Computed values

CH<sub>3</sub>F* on Si-terminated Mo<sub>3</sub>Si(110) was studied in rev-vdW-DF2, where its nearest surface Mo distance from adsorbate F equals 2.56 Å, its intra-adsorbate C–H bond length equals 1.10 Å and its intra-adsorbate C–F bond length equals 1.42 Å.
Within r2SCAN+rVV10, HfF<sub>4</sub> adsorbed on Mo(110)-(2×1)-O with 0.5 ML O in threefold hollows (0.89 intact molecules per nm²) is found to have a minimum F-Mo distance between adsorbate F and surface Mo of 2.29 Å, a minimum Hf-O distance between adsorbate Hf and surface O of 2.24 Å and a largest-magnitude change in Hf-F bond length on adsorption (signed) of 0.152 Å.
atomic F adsorbed on Mo/N-terminated β-Mo2N(001) was studied in rev-vdW-DF2, where its nearest surface Mo distance from adsorbate F equals 1.92 Å.